VW2Ge3Si3 in Cm by rVV10 => density of states within about 0.4 eV of the Fermi energy 0.294 states/eV per atom
TaZrS4 in P2/m, neutral Ta-on-Zr antisite, 24-atom cell by PBE+D3(BJ) => density of states within about 0.4 eV of the Fermi energy 0.400 states/eV per atom